Calculated properties

hybrid DFT (HSE06) run on Y2Al in Pnma, (010) surface, 10.1 Å film (remark: doubtful: it includes the strain energy of another functional's geometry) finished: surface energy = 1.18 J m-2
DFT (r2SCAN) run on TcBr3 in Pmmn, W substituting for Tc, 25% W finished: electronic DOS in a window of about ±0.4 eV centered on the Fermi energy = 0.769 states/eV per atom
DFT (r2SCAN) run on LiCaGaN2 in P21/c, no. 14, nitrogen-site arsenic (As_N) (site 2 of 2), 1 in 16 finished: ΔE_sub = 2.14 eV
SevenNet-0 (machine-learned potential) run on Ba3Sc2TaO9 in P-3m1, no. 164, neutral tantalum on the scandium site (Ta_Sc), 30-atom cell, from the pure elements finished: defect formation enthalpy ΔHf = -3.45 eV